With r²SCAN ΔSCF on HSE06 geometries, we obtain for an O atom (bonded to 2 Si at 1.63 to 1.65 Å with an angle of 121°; 3.4 Å from the defect's centre; 1.8 Å into the Si from the interface) at a Si dangling bond (backed by three Si, a model of the Pb1 centre) (charge 0; spin moment 1 μB; 1.1 Å into the Si from the interface) in a stack of Si4O5N2 on Si(001) (remark: atoms' shifts narrowly missed their lab check; one small model of the interface; the mean of any spin-split line) a core-level O 1s binding-energy shift (relative to the same atom without the defect) of -0.06 eV.
With r²SCAN ΔSCF, we obtain for an O atom (neighbours In at 2.07 Å (which has 6 O), In at 2.09 Å (6 O), In at 2.12 Å (5 O)) in amorphous InGaZnO_x (In/Ga/Zn molar ratio 1/2/1) (defect-free, melt-quenched sample 1) (remark: not checked against measurements; a learned potential made the glass) a core-level O 1s binding-energy shift (relative to its element's mean in the defect-free film) of -0.84 eV.
Calculations on an O atom (neighbours Ga at 1.86 Å (which has 4 O), Ga at 1.98 Å (5 O), In at 2.23 Å (5 O), In at 2.26 Å (5 O); 2.31 Å from the defect) at an O vacancy holding one H (charge +1; as H on metal; the missing O was bonded to 3 In; nearest metals In at 1.9 Å, In at 2.2 Å, In at 2.3 Å, Ga at 2.9 Å and Ga at 3.5 Å) in amorphous InGaZnO4 (cooled at 3 K/ps) with LAK ΔSCF on r²SCAN geometries (remark: not checked against measurements; a learned potential made the glass; without the cell's charged background, about 0.2 eV higher per unit of positive charge) yield a core-level O 1s binding-energy shift (relative to its element's mean in the defect-free film) of 0.52 eV.
Calculations on an O atom (bonded to 1 Si at 1.65 Å and 2 Zn at 2.05 to 2.09 Å; bonded to the added Si; 1.5 Å into the amorphous InGaZn4O7 from the interface) at Si on Zn's site with added H (charge +3; 2.3 Å into the amorphous InGaZn4O7 from the interface) in a stack of amorphous Al2O3 on amorphous InGaZn4O7 with r²SCAN ΔSCF on HSE06 geometries (remark: atoms' shifts narrowly missed their lab check; one small model of the interface; includes a wider rearrangement of the stack) yield a core-level O 1s binding-energy shift (relative to the mean line inside the amorphous InGaZn4O7 without the defect) of 1.59 eV.